Calculated properties

We ran rev-vdW-DF2 on *RhCl$_2$ → *RhCl + *Cl on Rh(211) predosed with phosphorus to 3.7 atoms nm⁻² (in-plane cell area 1.07 nm²) and found that its Rh–Cl distance in the transition state, breaking bond is 3.15 Å, its transition-state imaginary-mode wavenumber with immobile slab atoms, sign dropped is 35 cm-1, its net Bader charge of the adsorbate at the transition state is -0.62 e and its zero-point vibrational energy correction to the forward reaction barrier is -0.01 eV.